DFT results

| compound | case | functional | remark | enthalpy of mixing from the two-dimensional end members GeCrTe3 and SnCrTe3 of the same structure type [meV atom⁻¹] |
|---|---|---|---|---|
| Cr2GeSnTe6 | 2D sheet | PET-OMat-S (machine-learned potential) | doubtful: the cell and its end members may not have kept one structure | 4.504 |